Simulation summary

Compound & Case & Functional & Shortest bond from adsorbate N to surface Cu [Å] \\
\hline
tetramethylethylenediamine adsorbed on bare Cu(111) & adsorbed without dissociation, 0.67/nm² & rev-vdW-DF2 & 2.34 \\